Mg4Zn3O7 (R3m) by PBE (remark: doubtful: it includes the strain energy of another functional's geometry) → energy relative to the R-3m order with 43% unlike pairs 1.179 meV/atom